Calculated properties

- tetragonal Ba₃AlS₅ (space group #140): r2SCAN+rVV10 number of 5p electrons per barium atom in filled states 6.0, barium 5p band centre (filled states only, Fermi level at zero) -11.73 eV, number of 3p electrons per aluminum atom in filled states 1.8, number of 3p electrons per sulfur atom in filled states 5.1, sulfur 3p band centre (filled states only, Fermi level at zero) -1.38 eV